r2SCAN gives Re at the Ru(0001)/TiN(111) coincidence interface with Ti-terminated TiN (areal solute density 1/1.01 nm⁻², commensurate 16:13 surface cells, θ = 13.9°, ε(TiN) = 0.3%, 0.3%) (remark: not checked against measurements; an idealized interface, with no sites tried inside the TiN) a lowest segregation energy, referenced to a substitutional site in bulk Ru (negative values favour segregation) of -0.06 eV.